DFT results

Compound & Case & Method & Remark & Result \\
\hline
the aqueous equilibrium [Pt(NH3)3(H2O)]²⁺ ⇌ [Pt(NH3)3(OH)]⁺ + H⁺ & - & r²SCAN-D4/SMD//B3LYP-D4 with 12 explicit outer waters & the same calculation in ωB97M-V/SMD missed its lab check; the method's mean absolute error on like measurements is 2.6 log units & −log₁₀ Ka (T = 25 °C) 0.6 \\
loss of H⁺ from [Co(C4H5O6)(H2O)4]²⁺ to form [Co(C4H4O6)(H2O)4]⁺ in aqueous solution & ligand, in any protonation state: L-tartrate & r²SCAN-D4/SMD//B3LYP-D4 with no outer waters and a literature proton hydration energy & the same calculation in ωB97M-V/SMD missed its lab check; the method's mean absolute error on like measurements is 4.0 log units & −log₁₀ Ka (T = 25 °C) -8.6 \\
aqueous acid–base equilibrium [Ti(C2H4NO2)2(OH)2] ⇌ H⁺ + [TiO(C2H4NO2)2(OH)]⁻ & ligand, in any protonation state: glycinate & ωB97M-V/SMD//B3LYP-D4 with no outer waters and a literature proton hydration energy & this method missed its lab check; the method's mean absolute error on like measurements is 4.1 log units & −log₁₀ Ka (T = 25 °C) 5.4; standard-state reaction Gibbs free energy (25 °C) 31.0 kJ mol⁻¹ \\
reaction [HfF(OH)3(H2O)3](aq) ⇌ [HfF(OH)4(H2O)]⁻(aq) + H2O + H⁺(aq) & - & ωB97M-V/SMD//B3LYP-D4 with 12 explicit outer waters & this method missed its lab check; the method's mean absolute error on like measurements is 1.6 log units & −log₁₀ Ka (T = 25 °C) 6.9; standard-state reaction Gibbs free energy (25 °C) 39.1 kJ mol⁻¹ \\
loss of H⁺ from [Pt(C6H5N3)(H2O)3]²⁺ to form [Pt(C6H5N3)(OH)(H2O)2]⁺ in aqueous solution & ligand, in any protonation state: benzotriazole & ωB97M-V/SMD//B3LYP-D4 with no outer waters and a literature proton hydration energy & this method missed its lab check; the method's mean absolute error on like measurements is 4.1 log units & −log₁₀ Ka (T = 25 °C) -2.7; standard-state reaction Gibbs free energy (25 °C) -15.4 kJ mol⁻¹ \\
[Hg(C2HO4)(H2O)5]⁺(aq) ⇌ [Hg(C2O4)(H2O)3](aq) + 2 H2O + H⁺(aq) & ligand, in any protonation state: oxalate & LC-ωPBE-D3(BJ)/SMD//B3LYP-D4 with no outer waters and a literature proton hydration energy & the same calculation in ωB97M-V/SMD missed its lab check; the method's mean absolute error on like measurements is 4.1 log units & −log₁₀ Ka (T = 25 °C) -1.5 \\
loss of H⁺ from [Ni(C3H4N2)2(H2O)4]²⁺ to form [Ni(C3H4N2)2(OH)(H2O)3]⁺ in aqueous solution & ligand, in any protonation state: pyrazole & PBE0-D3(BJ)/SMD//B3LYP-D4 with 12 explicit outer waters & the same calculation in ωB97M-V/SMD missed its lab check; the method's mean absolute error on like measurements is 2.2 log units & −log₁₀ Ka (T = 25 °C) 7.0 \\
dissociation of [Pd(HSO4)(H2O)3]⁺ into [Pd(SO4)(H2O)3] and H⁺ in aqueous solution & ligand, in any protonation state: sulfate & ωB97M-V/C-PCM//B3LYP-D4 with no outer waters and a literature proton hydration energy & the same calculation in ωB97M-V/SMD missed its lab check & −log₁₀ Ka (T = 25 °C) -8.1 \\